Simulation summary

1. PdPt2Bi2 (R-3m), -2% biaxial strain in the (0001) plane: HSE06 electronic density of states near the Fermi level (within about 0.2 eV) 0.342 states/eV per atom, energy difference ΔE with respect to the unstrained lattice 8.942 meV atom⁻¹, average in-plane stress (σxx + σyy)/2 (tensile > 0) -3.537 GPa
2. Sn3AgSr (#107): vdW-DF volume 31.0 Å³ per atom
3. In2Ga2AlAs5 (I-4m2), on the lattice of In2Ga2AlSb5: r²SCAN avg. NN distance rNN 2.706 Å, ⟨d⟩ from the As site to its 4 NNs 2.734 Å
4. PtTa (#63): PBEsol bulk modulus 258 GPa